Simulation summary

Task: estimate the PBE with independent particles and HSE06's gap, at 589 nm result for K2ICl3 (R-3m) (gap: HSE06, wavelength: 589, thickness: 500).
Answer: refractive index n (λ = 589 nm) 1.72 and birefringence at 589 nm 0.492

Task: estimate the the Bethe-Salpeter equation for an X-ray absorption spectrum (on r2SCAN's bands) result for HF$_{4}$NO (No. 4).
Answer: Bethe–Salpeter N 1s photoabsorption cross section at the lowest-energy peak 17.445 Mb

Q: What does HSE06 give for GaInZnS$_{4}$ (No. 82)?
A: The mean atomic volume is 23 Å3/atom.

Task: estimate the anisotropic Eliashberg theory in PBEsol result for ZrSiS (No. 139).
Answer: superconducting transition temperature from anisotropic Eliashberg theory 0.1 K